DFT results

formula & system & method & remark & initial-state Zn 1s binding-energy shift (relative to its element's mean in the defect-free film) [eV] & initial-state Zn 1s binding-energy shift (relative to the same atom without the defect) [eV] \\
\hline
a-GaZnO (Ga:Zn = 1:2) & Zn atom (bonded to 5 O; 3.80 Å from the defect) at interstitial H (charge -1; as a hydroxyl; nearest metals Zn at 2.4 Å, Zn at 2.4 Å, Zn at 2.4 Å, Zn at 2.7 Å and Ga at 2.9 Å) & r²SCAN & not checked against measurements; a learned potential made the glass; it may ionize in a larger cell; metals trap two of the electrons, and in HSE06 such forms are almost never as stable as charge +1; includes a lasting rearrangement of the glass; without the cell's charged background, about 0.2 eV higher per unit of positive charge; with the core hole its sign may differ & -0.27 & -0.15 \\
a-GaZnO (Ga:Zn = 1:1) & Zn atom (bonded to 4 O; 3.18 Å from the defect) at interstitial H (charge -1; as H on metal; nearest metals Zn at 1.7 Å, Ga at 1.8 Å, Zn at 3.1 Å, Zn at 3.2 Å and Ga at 3.2 Å) & r²SCAN & not checked against measurements; a learned potential made the glass; usually not the lowest form at this charge; without the cell's charged background, about 0.2 eV higher per unit of positive charge; with the core hole its sign may differ & -0.12 & -0.33 \\
amorphous In-Ga-Zn oxide (In:Ga:Zn = 2:1:3) & Zn atom (bonded to 4 O; 3.89 Å from the defect) at an O vacancy (charge +2; the missing O was bonded to 2 In and 1 Zn; nearest metals Zn at 2.3 Å, In at 2.3 Å, In at 2.8 Å, In at 3.1 Å and In at 3.2 Å) & r²SCAN & not checked against measurements; a learned potential made the glass; without the cell's charged background, about 0.2 eV higher per unit of positive charge; with the core hole its sign may differ & -0.35 & -0.23 \\
amorphous Ga-Zn oxide (Ga:Zn = 2:1) & Zn atom (bonded to 4 O; 3.16 Å from the defect) at an O vacancy (charge +2; the missing O was bonded to 2 Ga and 1 Zn; nearest metals Ga at 1.9 Å, Ga at 2.0 Å, Zn at 2.0 Å, Zn at 3.2 Å and Ga at 3.3 Å) & r²SCAN & not checked against measurements; a learned potential made the glass; includes a lasting rearrangement of the glass; without the cell's charged background, about 0.2 eV higher per unit of positive charge; with the core hole its sign may differ & 0.08 & -0.05 \\